DFT results

1. VO2(B) [C2/m]: DFT-r2SCAN magnetic polarization J 0.34 T, magnitude of the spin polarization at the Fermi level 100 %, energy advantage of parallel spin alignment over the best alternative arrangement 10 meV per magnetic atom
2. CrP2O7 [P21/c]: r²SCAN+U magnetic polarization J 0.19 T, energy advantage of parallel spin alignment over the best alternative arrangement 5 meV per magnetic atom
3. tetragonal Au4 V1 [I4/m]: DFT-r2SCAN magnetic polarization J 0.00 T, magnitude of the spin polarization at the Fermi level 0.00 %, energy advantage of parallel spin alignment over the best alternative arrangement -83 meV per magnetic atom [measured: saturation moment per atom 0.2 μB (approximate, one of several experimental values)]
4. triclinic Cu1 Gd3 O6 [P-1]: r²SCAN+U magnetic polarization J 0.00 T, energy advantage of parallel spin alignment over the best alternative arrangement -3 meV per magnetic atom
5. orthorhombic Co1 Sn1 Y1 [Pnma]: DFT-r2SCAN magnetic polarization J 0.00 T, magnitude of the spin polarization at the Fermi level 0.00 %, energy advantage of parallel spin alignment over the best alternative arrangement -55 meV per magnetic atom
6. cubic double perovskite Sr2CrTaO6: r²SCAN+U magnetic polarization J 0.00 T
7. orthorhombic Gd2 Ni2 O5 [Ima2]: r²SCAN+U magnetic polarization J 0.00 T, energy advantage of parallel spin alignment over the best alternative arrangement -31 meV per magnetic atom